Calculated properties

bare Pt(111) surface, one impact of a neutral 4 eV Xe atom, incident at 45° from the normal, on a line that passes 1.59 Å from Pt at the top and 1.69 Å from Pt at the top, slab at 0 K, at the moment of the greatest force on the projectile
functional: r²SCAN molecular dynamics
remark: one trajectory, not a mean
force on the bombarding species: 5.4 eV/Å
distance between the projectile and the nearest Pt atom: 2.36 angstrom
projectile depth below the topmost host atom (negative if above): -2.02 angstrom
E_kin,proj: 2.13 eV

p(2×2)-reconstructed clean Si(100) with buckled dimers, one impact of a neutral 75 eV Ar atom, incident along the normal, aimed at a point 0.1 Å from the highest Si atom, on a line that passes 0.10 Å from Si at the top and 1.82 Å from Si 1.4 Å below the top, slab at 0 K, at the moment of the greatest force on the projectile
functional: r²SCAN molecular dynamics
remark: one trajectory, not a mean
force on the bombarding species: 123.4 eV/Å
distance between the projectile and the nearest Si atom: 1.25 angstrom
projectile depth below the topmost host atom (negative if above): -0.96 angstrom
E_kin,proj: 21.25 eV

surface-fluorinated monoclinic HfO2(-111) (F areal density 18.3 nm⁻²), one impact of a neutral 50 eV Ar atom, incident along the normal, aimed at a point 0.1 Å from the middle of the widest gap between the top atoms, on a line that passes 1.73 Å from F 1.0 Å above the top and 1.85 Å from F 0.3 Å above the top, slab at 0 K, at the moment of the greatest force on the projectile
functional: r²SCAN molecular dynamics
remark: one trajectory, not a mean
force on the bombarding species: 123.0 eV/Å
distance between the projectile and the nearest Hf atom: 1.43 angstrom
projectile depth below the topmost host atom (negative if above): -0.80 angstrom
E_kin,proj: 6.66 eV